First-principles data

r²SCAN+rVV10 run on Rb3KCdCl6 (R-3c) finished: formation energy per atom = -2.10 eV/atom
DFT-r2SCAN run on Ag1 Cu7 F48 Sb8 (#225) finished: formation energy per atom = -2.17 eV/atom